Task: estimate the hybrid DFT (HSE06) result for Sc₃VO₆ in R3, rhombohedral.
Answer: net moment 0.20 μB per atom

Task: estimate the DFT (PBEsol) result for BaReF₆ in R3̄, rhombohedral.
Answer: net moment 0.38 μB per atom

Q: What does DFT-LDA give for Mn₂AlB₂ MAB phase in Cmmm, orthorhombic (-2% uniaxial deformation along [100])?
A: The net moment is 0.13 μB per atom.

Task: estimate the PBEsol+SOC result for YCo₂Zn in R3m, rhombohedral.
Answer: net moment 0.53 μB per atom

Task: estimate the DFT-LDA result for V₃S₄Se₂ in P3m1, trigonal.
Answer: net moment 0.16 μB per atom

Q: What does DFT (PBEsol) give for TiCu3 in Pm-3m?
A: The net moment is 0.23 μB per atom.

Task: estimate the WC result for L10 CrPt.
Answer: net moment 0.00 μB per atom

Q: What does SCAN+rVV10 give for Cu₂CoSiSe₄ in I4̄2m, tetragonal?
A: The net moment is 0.00 μB per atom.

Q: What does hybrid DFT (HSE06) give for FeSb₂ in I4/mcm, tetragonal?
A: The net moment is 1.00 μB per atom.

Q: What does TPSS give for CaMn₂P₂ in P3̄m1, trigonal (+1.5% [0001] uniaxial strain, lateral dimensions fixed)?
A: The net moment is 0.85 μB per atom.

Task: estimate the r2SCAN+rVV10 result for Ba2FeTaO6 in Fm-3m (remark: not the ground state).
Answer: net moment 0.50 μB per atom

Task: estimate the LDA (VWN) result for FePt₄Ni₄ in I4/mmm, tetragonal.
Answer: net moment 0.71 μB per atom